Simulation summary

Q: What does HSE06 give for monoclinic Mg2Pd3Sn [C2/m]?
A: The average volume per atom is 16.4 Å³ per atom.

Q: What does EAM (force field) give for orthorhombic Co3Pd [Immm]?
A: The average volume per atom is 12.3 Å³ per atom.

Q: What does PBEsol give for tetragonal Ag2Al2Sr [I4/mmm]?
A: The electron-phonon resistivity at 300 K is 24.2 uOhm cm.

Q: What does PBEsol give for triclinic Br2ClCu2HgI [P1]?
A: The ΔHf is -0.46 eV/atom.

Q: What does r²SCAN give for orthorhombic HfN4V3 [Pmm2]?
A: The ΔHf is -1.30 eV/atom.

Q: What does r²SCAN give for monoclinic ordered PbS0.8Se0.2 [C2/m] (in the Ca5S4Se lattice)?
A: The mean nearest-neighbour distance is 2.855 Å and the average distance from the Pb site to its 6 nearest neighbors is 2.873 Å.

Task: estimate the HSE06 result for hexagonal Al3Ir2PtTi3 [P-62m].
Answer: K0 195 GPa

Q: What does r²SCAN give for tetragonal Ag2CaCu2 [I4/mmm]?
A: The crystallographic density Dx is 6.812 g cm⁻³, the mean nearest-neighbour distance is 2.596 Å, the lattice parameter a is 4.094 Å, the c-axis lattice parameter is 11.14 Å and the average distance from the Cu site to its 9 nearest neighbors is 2.805 Å.

Task: estimate the r²SCAN result for orthorhombic Mn4NiPt [Cmmm] (remark: doubtful: it relaxed to a cell whose proportions differ from the given one's by over 8%).
Answer: longitudinal acoustic velocity (polycrystalline average) 4.299 km s⁻¹, polycrystalline transverse sound velocity 2.472 km s⁻¹ and Debye temperature ΘD from the average sound velocity 332.5 K

Task: estimate the r2SCAN+rVV10 result for trigonal ordered Cd0.125Zn0.875S0.625Se0.375 [P3m1].
Answer: electron effective mass 0.17 m_0

Task: estimate the r²SCAN result for tetragonal Al2PtRu [P4/mmm].
Answer: ΔHf -1.01 eV/atom

Task: estimate the HISS result for tetragonal ordered Si0.25Ge0.75O2 [P-4].
Answer: computed band gap 7.23 eV